First-principles data

With LAK on r2SCAN geometries, we obtain for an In atom (bonded to 6 O; 3.06 Å from the defect) at interstitial H (charge -1; as a hydroxyl; nearest metals Ga at 2.7 Å, In at 2.7 Å, In at 2.8 Å, In at 2.9 Å and In at 3.1 Å) in amorphous In-Ga-Zn oxide (In:Ga:Zn = 2:2:1) (remark: such values missed their lab check, which had only other elements; a learned potential made the glass; metals trap two of the electrons, and in HSE06 such forms are almost never as stable as charge +1) a ¹¹⁵In quadrupole coupling C_Q (eQV_zz/h) of 213 MHz.